Co2Hf3Pd13Ti2 (P4/mmm) by r2SCAN meta-GGA => ρ_calc 11.79 g/cm³, formation energy ΔE_cp relative to the most competing phases 50 meV per atom, atomisation energy per atom 5.24 eV atom⁻¹, density of states at the Fermi energy 0.20 per eV per atom
GeN4V2 (Fd-3m) by DFT (PBEsol) => ρ_calc 5.64 g/cm³, formation energy ΔE_cp relative to the most competing phases 140 meV per atom, density of states at the Fermi energy 0.51 per eV per atom
Cu2O3Zn2 (I41/amd) by r2SCAN meta-GGA => ρ_calc 5.78 g/cm³, formation energy ΔE_cp relative to the most competing phases 168 meV per atom, atomisation energy per atom 3.74 eV atom⁻¹
Ga2Hf2NbTi (P-4m2) by r2SCAN meta-GGA => ρ_calc 9.66 g/cm³, formation energy ΔE_cp relative to the most competing phases 38 meV per atom, atomisation energy per atom 5.37 eV atom⁻¹, density of states at the Fermi energy 0.76 per eV per atom
Sc2SeTe2 (C2/c) by r2SCAN+rVV10 => ρ_calc 5.07 g/cm³, formation energy ΔE_cp relative to the most competing phases 9 meV per atom, atomisation energy per atom 4.84 eV atom⁻¹
LaMnN2 (Pmmn) by r2SCAN meta-GGA => ρ_calc 6.86 g/cm³, atomisation energy per atom 5.33 eV atom⁻¹
O25P6Si5 (R-3) by r2SCAN meta-GGA => ρ_calc 2.79 g/cm³, formation energy ΔE_cp relative to the most competing phases -10 meV per atom, atomisation energy per atom 5.79 eV atom⁻¹
NiTiW2 (P42/mmc) by r2SCAN meta-GGA => ρ_calc 13.50 g/cm³, formation energy ΔE_cp relative to the most competing phases 251 meV per atom, atomisation energy per atom 6.29 eV atom⁻¹, density of states at the Fermi energy 1.36 per eV per atom
CoCuMg (P-4m2) by r2SCAN meta-GGA => ρ_calc 5.93 g/cm³, formation energy ΔE_cp relative to the most competing phases 60 meV per atom, atomisation energy per atom 3.46 eV atom⁻¹, density of states at the Fermi energy 0.57 per eV per atom
Al2C (P63/mmc), non-spin-polarized by r2SCAN meta-GGA => ρ_calc 2.78 g/cm³, atomisation energy per atom 5.00 eV atom⁻¹
AuLiSe2 (C2/m) by r2SCAN+rVV10 => ρ_calc 6.93 g/cm³, formation energy ΔE_cp relative to the most competing phases 28 meV per atom, atomisation energy per atom 3.26 eV atom⁻¹, density of states at the Fermi energy 0.10 per eV per atom
BaCs2I4 (I-42d) by r2SCAN meta-GGA => ρ_calc 4.43 g/cm³, formation energy ΔE_cp relative to the most competing phases 24 meV per atom, atomisation energy per atom 3.11 eV atom⁻¹ [expt.: BaCs2I4 (phase not stated): density 4.5 g/cm³ (Eu-doped)]
Co3Ga2Ge (Cmmm) by r2SCAN meta-GGA => ρ_calc 9.20 g/cm³, formation energy ΔE_cp relative to the most competing phases 56 meV per atom, atomisation energy per atom 4.06 eV atom⁻¹, density of states at the Fermi energy 0.34 per eV per atom
CoCuNi2 (P4/mmm) by r2SCAN meta-GGA => ρ_calc 9.11 g/cm³, formation energy ΔE_cp relative to the most competing phases 74 meV per atom, atomisation energy per atom 4.42 eV atom⁻¹, density of states at the Fermi energy 0.64 per eV per atom
YInTiO5 (Pbam) by r2SCAN meta-GGA => ρ_calc 5.56 g/cm³, formation energy ΔE_cp relative to the most competing phases 114 meV per atom, atomisation energy per atom 6.15 eV atom⁻¹
bixbyite Ga2O3, non-spin-polarized by r2SCAN meta-GGA => ρ_calc 6.26 g/cm³, atomisation energy per atom 4.89 eV atom⁻¹ [expt.: Ga2O3 (C2/m): cohesive energy 4.94 eV per atom (heats of formation); Ga2O3 (alpha, R-3c): density 6.44 g/cm³]
FeNbO2F4 (P3m1) by r2SCAN+U+rVV10 => ρ_calc 3.42 g/cm³, formation energy ΔE_cp relative to the most competing phases 44 meV per atom
Bi3HfPt4SnY3 (P-43m) by r2SCAN meta-GGA => ρ_calc 11.29 g/cm³, atomisation energy per atom 5.39 eV atom⁻¹, density of states at the Fermi energy 0.01 per eV per atom
Si3PH6 (I213) by r2SCAN meta-GGA => ρ_calc 0.45 g/cm³, formation energy ΔE_cp relative to the most competing phases 34 meV per atom, atomisation energy per atom 3.15 eV atom⁻¹
MgTi3O4 (Pnma) by r2SCAN+U => ρ_calc 4.65 g/cm³, formation energy ΔE_cp relative to the most competing phases 57 meV per atom
CrO2Sr (Cmcm) by r2SCAN meta-GGA => ρ_calc 4.89 g/cm³, formation energy ΔE_cp relative to the most competing phases 72 meV per atom, atomisation energy per atom 5.23 eV atom⁻¹
Lu2MnO6V (P21/c) by r2SCAN+U => ρ_calc 8.23 g/cm³, formation energy ΔE_cp relative to the most competing phases 29 meV per atom
Cu2HfRu5 (P3) by r2SCAN meta-GGA => ρ_calc 11.97 g/cm³, formation energy ΔE_cp relative to the most competing phases 69 meV per atom, atomisation energy per atom 5.85 eV atom⁻¹, density of states at the Fermi energy 0.59 per eV per atom
BC2NiY2 (P4/nmm) by r2SCAN meta-GGA => ρ_calc 5.53 g/cm³, formation energy ΔE_cp relative to the most competing phases 137 meV per atom, atomisation energy per atom 6.16 eV atom⁻¹, density of states at the Fermi energy 0.50 per eV per atom
Ag2CuO4Sb (C2/m) by r2SCAN+rVV10 => ρ_calc 7.44 g/cm³, formation energy ΔE_cp relative to the most competing phases 27 meV per atom, atomisation energy per atom 4.00 eV atom⁻¹, density of states at the Fermi energy 0.04 per eV per atom
La3O4 (P-3m1) by r2SCAN meta-GGA => ρ_calc 6.46 g/cm³, atomisation energy per atom 6.81 eV atom⁻¹, density of states at the Fermi energy 0.053 per eV per atom
ZrAu2AsP (Pm) by r2SCAN+rVV10 => ρ_calc 10.11 g/cm³, formation energy ΔE_cp relative to the most competing phases 63 meV per atom, atomisation energy per atom 4.62 eV atom⁻¹, density of states at the Fermi energy 0.28 per eV per atom
NiSe (R3m) by r2SCAN+rVV10 => ρ_calc 7.27 g/cm³, atomisation energy per atom 4.15 eV atom⁻¹, density of states at the Fermi energy 0.42 per eV per atom [expt.: density 7.23 g/cm³ (mäkinenite); NiSe (phase not stated): cohesive energy 728 kJ/mol (heats of formation)]
C2O6Sr2 (Cmmm) by r2SCAN meta-GGA => ρ_calc 3.33 g/cm³, formation energy ΔE_cp relative to the most competing phases 577 meV per atom, atomisation energy per atom 5.47 eV atom⁻¹ [expt.: C2O6Sr2 (Pnma): density 3.7 g/cm³ (288 to 298 K)]
Ru2WO6 (Pmn21) by r2SCAN+U => ρ_calc 8.07 g/cm³, formation energy ΔE_cp relative to the most competing phases 27 meV per atom
Cu6ZnSn (Pmm2) by r2SCAN meta-GGA => ρ_calc 9.06 g/cm³, formation energy ΔE_cp relative to the most competing phases 34 meV per atom, atomisation energy per atom 3.52 eV atom⁻¹, density of states at the Fermi energy 0.31 per eV per atom
FLi2O2V (Cmcm) by r2SCAN+U => ρ_calc 3.72 g/cm³, formation energy ΔE_cp relative to the most competing phases 66 meV per atom